Calculated properties

formula, space group, system, theory, remark, result, lab value
La2HfN3, "P4/nmm, No. 129", -, DFT (r2SCAN), -, modulus of rigidity (G) 52 GPa; E 138 GPa, -
K2Zr(PO4)2, "P-3, No. 147", -, G₀W₀@r²SCAN, -, computed QP gap at the G0W0 level 8.23 eV, -
double perovskite La2MgSnO6, -, -, "r²SCAN+U, scaled to measurement", -, r²SCAN+U emission energy Eem of Mn²⁺ 1.76 eV, -
MnTi2N3, "Cm, No. 8", -, DFT (r2SCAN), -, bulk modulus B0 216 GPa, -
Cs5Nb12O32, "P2/m, No. 10", -, DFT (r2SCAN), -, modulus of rigidity (G) 23 GPa; E 61 GPa, -
CoAl2, Fm-3m, -, DFT (r2SCAN), -, spin polarization P of the electric current (P < 0 for minority spin) 0.00 %; ħω_p (minimum over directions) 6.55 eV; free-carrier plasma frequency along the direction where it is highest 6.55 eV; resistivity–mean free path product 7.7 10⁻¹⁶ Ω m²; product of bulk resistivity and mean free path along the most favourable axis 7.7 10⁻¹⁶ Ω m²; ρλ figure of merit along the least favorable axis 7.7 10⁻¹⁶ Ω m², -
corundum-type titanium(III) oxide, "R-3c, No. 167", -, HSEsol, -, crystal density 4.67 g/cc; energy relative to competing phases 13 meV atom⁻¹, density 4.6 g/cm³ (trigonal)
InGaO3, "R3c, No. 161", -, DFT (r2SCAN), -, electronic contribution to the dielectric constant 4.29; wavenumber of the lowest optical phonon at the Γ point 139 cm-1; wavenumber of the highest vibrational mode at the Brillouin zone center with TO–LO splitting 657 cm-1, -
ScIr2Al, Fm-3m, (210) surface, DFT (r2SCAN), -, electron work function 3.87 eV, -
Sr2CuAsTe, P63/mmc, -, DD-r²SCANH with spin-orbit coupling, -, energy by which the lowest direct gap exceeds the band gap with the DD-r2SCANH functional 0.27 eV, -
CsAlTaSi2N5, P3, (0001) surface, r²SCAN+rVV10, perhaps lowered by a distortion, surface formation energy 0.13 J/m2, -
copper manganite (CuMn2O4), "P4122, No. 91", -, r²SCAN+U, -, net magnetic moment μ 1.00 Bohr magnetons per atom, -
gamma-cobalt orthosilicate, -, -, r²SCAN+U, -, crystal density 5.15 g/cc; energy relative to competing phases 25 meV atom⁻¹, "density 5.174 g/cm³ (spinel, from X-ray cell)"
CdZn2I5, "C2/m, No. 12", -, r²SCAN+rVV10, with spin-orbit coupling, energy relative to competing phases 41 meV atom⁻¹, -
Nd3SbTe3, "P213, No. 198", -, DFT (PBEsol), -, E_f -1.41 eV/atom, -
AgCuAl2S4, "I-42m, No. 121", -, an optimally tuned hybrid with spin-orbit coupling, -, computed bandgap energy 3.21 eV, -